{"compound": "Pd3S", "space_group": "Cmcm", "system": "Mo substituting for Pd (10-fold site), 1 in 24", "method": "TM", "density of states within about 0.4 eV of the Fermi level [states/eV per atom]": 0.574}
{"compound": "Sc3ZrCo8", "space_group": "R3m, #160", "method": "r2SCAN", "lattice constant a [Å]": 4.803, "lattice constant c [Å]": 23.53}
{"compound": "MnWO4 (manganese tungsten oxide)", "space_group": "P-1, #2", "method": "PBEsol", "lattice constant a [Å]": 4.653, "lattice constant b [Å]": 5.540, "lattice constant c [Å]": 5.568}
{"compound": "ordered Cd0.5Hg0.5S", "space_group": "R-3m, #166", "system": "(10-10) slab, 7.1 Å thick layer", "method": "r2SCAN", "ionization potential [eV]": 5.20}
{"compound": "K3In2Br5", "space_group": "I4/mmm, #139", "system": "(110) slab, 13.0 Å thick layer", "method": "HSE06", "mean distance to the nearest neighbour [Å]": 3.192, "distance between the film's outermost nuclei [Å]": 10.17, "shortest distance between two atoms [Å]": 3.030}
{"compound": "LaLuO3 (lanthanum lutetium oxide)", "space_group": "P3m1, #156", "system": "(11-20) slab, 3.7 Å thick layer", "method": "SCAN", "electron affinity [eV]": 1.39}
{"compound": "CsRb2LaF6", "space_group": "C2/m", "system": "(010) surface, 7.0 Å film", "method": "r2SCAN+SOC", "ionization potential [eV]": 6.79}
{"compound": "KNaLaTaO5", "space_group": "P4/nmm, #129", "system": "substitutional Mo impurity at the Ta site, 1 of 4 replaced", "method": "HSE06", "calculated widest gap near the Fermi level [eV]": 2.462, "calculated gap between filled and empty levels [eV]": 2.456, "net spin moment of the cell [μB]": 1}
{"compound": "Sr2AsI", "system": "(11-20) film, about 9 Å thick (on the ordered crystal's own axes), with Sb for the outermost As", "method": "PBEsol", "electron affinity [eV]": 2.71}
{"compound": "PdCu7", "space_group": "Fm-3m, #225", "system": "substitutional Ag impurity at the Pd site, 1 of 4 replaced", "method": "LDA", "density of states within about 0.4 eV of the Fermi level [states/eV per atom]": 0.283}
{"compound": "LiBaGaP2", "space_group": "C2/m, #12", "system": "(001) slab, 8.3 Å thick layer", "method": "PET-OMat-S (machine-learned potential)", "surface energy [J/m²]": 0.37}
{"compound": "Ca2N (calcium subnitride)", "space_group": "R-3m, #166", "system": "substitutional O impurity at the N site, 1 of 16 replaced", "method": "SCAN+rVV10", "remark": "doubtful: it includes the strain energy of another functional's geometry", "substitution energy [eV]": -3.77}
{"compound": "Pb4SnSe2Te3", "space_group": "I4mm, #107", "system": "(100) slab, 8.9 Å thick layer", "method": "r2SCAN", "calculated smallest direct gap [eV]": 0.921}
{"compound": "Ta3V2Mo3", "space_group": "Immm, #71", "system": "(010) slab, 6.7 Å thick layer", "method": "HSE06", "remark": "doubtful: it includes the strain energy of another functional's geometry", "surface energy [J/m²]": 3.00}
{"compound": "CaY8", "space_group": "I4/mmm, #139", "method": "PBEsol", "formation energy [eV per atom]": 0.06}
{"compound": "Cu2Al2STe3", "space_group": "C2", "system": "Cl substituting for S, 1 in 4", "method": "r2SCAN", "remark": "doubtful: the moment doesn't fit the electron count, so bands are partly filled on this k-mesh", "net spin moment of the cell [μB]": 0.778, "largest spin moment on one atom [μB]": 0.113}
{"compound": "Ru3Ir2Co5", "space_group": "P3m1, #156", "method": "SevenNet-0 (machine-learned potential)", "elastic constant C44 [GPa]": 28.36, "Poisson's ratio (Hill average)": 0.417}
{"compound": "Ag2Cu7", "space_group": "R-3, #148", "method": "LDA", "density of states within about 0.2 eV of the Fermi level [states/eV per atom]": 0.293}
{"compound": "wüstite (iron monoxide)", "method": "PBEsol", "net magnetic moment [μB per atom]": 2.00}
{"compound": "Cr3Pt3Au2", "space_group": "Cmmm, #65", "method": "PBEsol", "remark": "not the ground state", "volume [Å³ per atom]": 15.0}
{"compound": "Ba2Ca2SbBiS", "space_group": "I4mm, #107", "method": "PBEsol", "bulk modulus [GPa]": 37}
{"compound": "Au2Cu8Si", "system": "(100) film, about 13 Å thick (on the ordered crystal's own axes)", "method": "HSE06", "work function [eV]": 4.51}
{"compound": "Cd2MnNbO6", "space_group": "C2, #5", "method": "r2SCANh", "remark": "not the ground state", "largest spin moment on one atom [μB]": 3.465}
{"compound": "ZrAu", "space_group": "P4/nmm, #129", "system": "(001) slab, 12.6 Å thick layer", "method": "HSE06", "work function [eV]": 3.98}